Compound  System  Method  Remark  Result
Rh(cyclo[CH2CH2CHCHCH2CHCHCH]) on the Rh(100) surface  -  RPBE//rev-vdW-DF2  the same calculation in rev-vdW-DF2 missed its lab check  formation energy referenced to solid Rh and gas-phase CH4 and H2 9.65 eV
Ni(tmeda)Cl adsorbed on Al-terminated NiAl(100)  tmeda: tetramethylethylenediamine  rev-vdW-DF2  this method missed its lab check  formation energy referenced to solid Ni and gas-phase CH4, NH3, HCl and H2 1.61 eV
HCOO adsorbed on Mo(110) precovered with 1.1 PhMe per nm²  surface cell area 1.75 nm²  optB88-vdW//rev-vdW-DF2  the same calculation in rev-vdW-DF2 missed its lab check on clean surfaces  ΔE_f (vs. H2O(g), CH4(g), H2(g)) -0.31 eV
the Ir adatom on fcc Ir(210)  ideal cut  RPBE  not checked against measurements; this ideal face wouldn't be stable in equilibrium  formation energy, with the bulk as the reference state -0.21 eV